Computed values

| Compound | Case | Theory | Remark | Result |
|---|---|---|---|---|
| atomic O adsorbed on fluorinated anatase TiO2(101), with 5.2 terminal F and 5.2 bridging F per nm² | surface coverage 0.86 /nm² | HSE06-D3//r2SCAN+rVV10 | not checked against measurements | adsorption energy, negative when adsorption is favourable -1.27 eV; adsorption energy referenced to half a gas-phase O₂ molecule 1.44 eV |
| Si | Nb at an interstitial site, charge +2, spin 3/2, about Td symmetry, nucleus: Si with 4 Si at 2.35 to 2.36 Å, 5.96 Å from the atom with the most spin, mean of 12 alike | r2SCAN on HSE06 geometries | sensitive to the k-mesh | spin density integrated over the atom's Voronoi cell 0.010 electrons |